Simulation summary

Within hybrid DFT (HSE06), a neutral Sn vacancy in PbSnS2 in P-1 (32-atom cell, from the pure elements) (remark: doubtful: it includes the strain energy of another functional's geometry) is found to have a defect formation energy of 0.53 eV. Within DFT (r2SCAN), Ni substituting for Rh in hexagonal IrMg₄RhSn₂ in P-6m2, hexagonal (1 of 4 replaced) (remark: doubtful) is found to have an energy of substitution of 0.75 eV. A neutral Cr-site vacancy in tetragonal CrRhTi₂ in P4/mmm, tetragonal (32 atoms per supercell) was studied in BLYP, where its DOS within ~0.4 eV of EF equals 0.927 states/eV per atom. Within DFT (r2SCAN), the orthorhombic O₅Si₂Zn (0 0 1) surface in Cmcm, orthorhombic (4.9 Å thick film) is found to have an average nearest-neighbor distance of 1.665 Å, a film thickness t from the outermost nuclear positions of 4.062 Å and a minimum atomic pair distance r_min of 1.565 Å. Within hybrid DFT (HSE06), BaPb4S5 in Immm is found to have a ΔHf of -0.89 eV/atom. Within hybrid DFT (HSE06), a 2D slab of Se₃TeW₂ is found to have an a of 3.310 Å, a unit-cell parameter b of 6.049 Å and an out-of-plane distance between the outermost atoms of 3.721 Å. tetragonal Au₅SbSi in P4/mmm, tetragonal was studied in DFT (r2SCAN), where its a equals 4.292 Å and its c lattice constant equals 7.141 Å. Within vdW-DF2, a sheet of HfTeSe4 in P2/m (2 layers) is found to have a calculated bandgap of 1.00 eV. A (001) film of Co2Pt (about 11 Å thick, with Ni for the outermost Co) was studied in HISS (remark: doubtful: the cells may be in different spin or electronic states, so their differences needn't come from the stated change), where its DOS within ~0.2 eV of EF equals 0.315 states/eV per atom, its near-EF spin polarization equals -33.36 % and its highest spin moment of any atom equals 2.343 μB. orthorhombic SSeZr in Cmc2₁, orthorhombic was studied in HISS, where its calculated bandgap equals 1.73 eV. Experiment gives SSeZr (P-3m1) a band gap of 1.46 eV (single crystal, n-type, approximate). the tetragonal Al₄Ni₃Rh (1 1 0) surface in P4/mmm, tetragonal (6.1 Å thick film) was studied in hybrid DFT (HSE06), where its DOS within ~0.2 eV of EF equals 0.365 states/eV per atom. Within HISS, a 2D slab of rhombohedral S₂Sb₂Te in R3m, rhombohedral (2 monolayers) is found to have a calculated minimum direct band gap of 0.721 eV and a directionally averaged hole effective mass (harmonic mean) of 0.494 mₑ. tetragonal AuPd₂ in I4/mmm, tetragonal was studied in rev-vdW-DF2, where its DOS within ~0.4 eV of EF equals 1.268 states/eV per atom. Within DFT (r2SCAN), a neutral Ni-site vacancy (site 3 of 3) in orthorhombic Al₆Ni₅Pt in Pmmm, orthorhombic (24 atoms per supercell) is found to have a DOS within ~0.4 eV of EF of 0.387 states/eV per atom. Within MACE-MPA-0 (machine-learned potential), the monoclinic AgAu₄Cu₃Sn₄ (0 1 0) surface in C2/m, monoclinic (19.6 Å thick film) is found to have a specific surface energy of 0.49 J m⁻². A neutral Pd-site vacancy in hexagonal PdSnZr in P6₃/mmc, hexagonal (36 atoms per supercell) was studied in DFT-PBEsol, where its DOS within ~0.4 eV of EF equals 0.618 states/eV per atom. Within hybrid DFT (HSE06), monoclinic CdO₃Zn₂ in Cc, monoclinic is found to have a V/N of 13.2 A^3/atom. The (100) surface of HfNb2Mo8 in C2/m (7.8 Å film) was studied in hybrid DFT (HSE06) (remark: doubtful: it includes the strain energy of another functional's geometry), where its specific surface energy equals 3.36 J m⁻². the tetragonal Ga₃NiSr (1 0 0) surface in I4mm, tetragonal (8.5 Å thick film) was studied in hybrid DFT (HSE06), where its calculated bandgap equals 0.00 eV. Within DFT (r2SCAN), monoclinic AuMnO₃ in P2₁/m, monoclinic (remark: not the ground state) is found to have a directionally averaged hole effective mass (harmonic mean) of 2.157 mₑ and a highest spin moment of any atom of 3.387 μB. Within hybrid DFT (HSE06), alpha-O₃U in P-3m1, trigonal is found to have an a of 3.761 Å, a c lattice constant of 4.083 Å, a volumetric mass density of 9.499 g/cm3, an average nearest-neighbor distance of 2.130 Å and a minimum atomic pair distance r_min of 2.041 Å. In the lab, it shows a = 3.97, c = 4.16 Å (α) and a density of 7.3 g/cm³ (α, hexagonal). the tetragonal Mg₄O₅V (0 0 1) surface in I4/m, tetragonal (4.2 Å thick film) was studied in r²SCAN+D3(BJ)-ATM (remark: not the ground state), where its highest spin moment of any atom equals 2.383 μB. Mo substituting for Co in cubic Co₂Hf in Fd-3m, cubic (1 of 16 replaced) was studied in DFT (LDA), where its DOS within ~0.4 eV of EF equals 1.240 states/eV per atom. Within DFT-PBEsol, B1 AsIn is found to have a ΔHf of -0.06 eV/atom. As measured, AsIn (F-43m) has a formation enthalpy of -0.304 eV/atom (298 K).